DFT results

amorphous InGaZnO4 (cooled at 3 K/ps), In atom (neighbours O at 2.05, 2.12, 2.18, 2.19 and 2.22 Å; nearest metal Zn at 3.06 Å; 4.6 Å from the defect) at an O vacancy with one H 2.5 Å away (charge 0; as H on metal; the missing O was bonded to 3 In; the metals nearest to the vacant site are In at 2.1 Å, In at 2.1 Å, In at 2.2 Å, Zn at 2.9 Å and Ga at 3.5 Å) by r2SCAN (remark: a learned potential made the glass; it may ionize in a larger cell; this form is never the stable one in HSE06) => net s spin on the atom (in its PAW sphere) 0.006 electrons, net p spin on the atom (in its PAW sphere) 0.004 electrons, net d spin on the atom (in its PAW sphere) 0.001 electrons
Ga-Zn-O in the amorphous phase (Ga:Zn at. ratio 1:2), Zn atom (neighbours O at 1.88 and 1.93 Å; H at 1.74 Å; nearest metal Ga at 2.55 Å; 1.55 Å from the defect) at an O vacancy holding one H (charge 0; as H on metal; the missing O was bonded to 2 Ga and 1 Zn; nearest metals Zn at 1.6 Å, Ga at 1.9 Å, Ga at 2.1 Å, Zn at 3.1 Å and Zn at 3.5 Å) by LAK on r2SCAN geometries (remark: a learned potential made the glass; this form is never the stable one in HSE06) => net s spin on the atom (in its PAW sphere) 0.011 electrons, net p spin on the atom (in its PAW sphere) 0.051 electrons, net d spin on the atom (in its PAW sphere) 0.025 electrons
amorphous In-Ga-Zn oxide (In:Ga:Zn = 1:4:1), In atom (neighbours O at 2.11, 2.13, 2.16, 2.23, 2.24 and 2.27 Å; nearest metal Ga at 3.03 Å; 5.25 Å from the defect) at an O vacancy (charge +1; the missing O was bonded to 2 Ga and 1 Zn; nearest metals Ga at 1.7 Å, Ga at 2.5 Å, Zn at 2.6 Å, Ga at 2.9 Å and Ga at 3.5 Å) by r2SCAN (remark: a learned potential made the glass; it may ionize in a larger cell; this form is never the stable one in HSE06) => net s spin on the atom (in its PAW sphere) 0.004 electrons, net p spin on the atom (in its PAW sphere) 0.001 electrons, net d spin on the atom (in its PAW sphere) 0.000 electrons
Ga-Zn-O in the amorphous phase (Ga:Zn at. ratio 1:5), O atom (neighbours Ga at 1.83 Å (which has 3 O), Zn at 1.99 Å (4 O), Zn at 2.20 Å (5 O), Zn at 2.21 Å (5 O); 2.95 Å from the defect) at an O vacancy with one H 3.4 Å away (charge 0; as H on metal; the missing O was bonded to 1 Ga and 3 Zn; the metals nearest to the vacant site are Ga at 1.6 Å, Zn at 1.9 Å, Zn at 2.4 Å, Zn at 2.5 Å and Zn at 3.3 Å) by HSE06 on r2SCAN geometries (remark: a learned potential made the glass; the structure isn't a minimum in HSE06; this form is never the stable one in HSE06) => net s spin on the atom (in its PAW sphere) 0.005 electrons, net p spin on the atom (in its PAW sphere) 0.065 electrons
amorphous Ga-Zn oxide (Ga:Zn = 2:1), Ga atom (neighbours O at 1.80, 1.80 and 1.92 Å; nearest metal Ga at 2.80 Å; 1.65 Å from the defect) with the most spin in its sphere at an O vacancy with one H 3.6 Å away (charge 0; as H on metal; the missing O was bonded to 2 Ga and 1 Zn; the metals nearest to the vacant site are Ga at 1.6 Å, Ga at 1.8 Å, Zn at 2.1 Å, Ga at 3.2 Å and Ga at 3.3 Å) by HSE06 on r2SCAN geometries (remark: a learned potential made the glass; this form is never the stable one in HSE06) => net s spin on the atom (in its PAW sphere) 0.058 electrons, net p spin on the atom (in its PAW sphere) 0.099 electrons, net d spin on the atom (in its PAW sphere) 0.016 electrons